{"formula": "TiAl", "sg": "I41/amd", "xc": "PET-OMAD-S (machine-learned potential)", "volume per atom [Å3/atom]": 16.0}